Calculated properties

A Ni-for-vanadium substitution in N4TiVZr2 (R3m) (substituted fraction x = 1/4) was studied in HSE (remark: doubtful: the cell isn't fully relaxed), where its substitution energy E_sub equals 2.8 eV.

A Tl-for-Al substitution (site 2 of 2) in ordered Sc3In0.25Al0.75 (P4/mmm) (substituted fraction x = 1/6) was studied in r²SCAN, where its density of electronic states g(E) within roughly 0.4 eV on either side of the Fermi level equals 1.331 states/eV per atom.

The (11-20) surface of Ge2V (P6_222) (6.3 Å thin film) was studied in GGA-PBEsol, where its electron work function equals 4.2 eV.

Within r²SCAN, the (0001) surface of Ir2Sn2Zn (P-3m1) (11.0 Å thin film) is found to have an electron work function of 4.4 eV.

Within GGA-PBEsol, Hf2IrNZr (Cmcm) is found to have an incompressibility of 198 GPa.

Within r²SCAN, B3N6NaPb3Sr (R-3m) is found to have a conduction-band effective mass of 0.38 mₑ.

AlBaGaTe4 (P4/nbm) was studied in GGA-PBEsol, where its c13 equals 14.90 GPa, its c33 equals 59.73 GPa, its c44 equals 14.32 GPa, its Voigt-Reuss-Hill Poisson ratio ν_VRH equals 0.262, its polycrystalline P-wave velocity equals 2.889 km/s and its transverse elastic wave velocity in the polycrystal equals 1.640 km/s.

A neutral interstitial H atom in NScZr4 (P-1) (36 atoms per supercell, pure elements as reference) was studied in r²SCAN, where its formation energy E_f equals -1.1 eV.

Within r²SCAN, a Cd-for-Ga substitution in Co2GaZr5 (I4/mcm) (substituted fraction x = 1/4) is found to have a density of electronic states g(E) within roughly 0.4 eV on either side of the Fermi level of 1.040 states/eV per atom.

Al8NiZr2 (P4/mmm) was studied in TM, where its density of electronic states g(E) within roughly 0.4 eV on either side of the Fermi level equals 0.391 states/eV per atom.

Cr3Pd (Pm-3n) was studied in SevenNet-0 (machine-learned potential), where its ΔEf equals 0.1 eV atom⁻¹.

Within optB86b-vdW, AuCuPd7 (Cm) (remark: doubtful: it includes the strain energy of another functional's geometry) is found to have an enthalpy of mixing ΔH_mix from the C2/m end members Pd7Cu2 and Pd7Au2 of -1.269 meV/atom.

The (10-10) surface of Ag2LaLiP2 (P-3m1) (11.1 Å thin film) was studied in r²SCAN, where its calculated band-gap energy equals 0.2 eV.

A neutral Fr-on-Rb antisite in Ag3FrRb2Sb2 (R-3m) (32 atoms per supercell, pure elements as reference) was studied in r²SCAN, where its formation energy E_f equals 0.2 eV.

Within r²SCAN, Pt2Ni5 (I4/mmm) (remark: doubtful: it includes the strain energy of another functional's geometry) is found to have a ΔEf of 0.0 eV atom⁻¹.

Within MACE-MPA-0 (machine-learned potential), Zn substituting for Pt in HfPtSi (Pnma) (1 in 8) is found to have a substitution energy E_sub of 1.9 eV.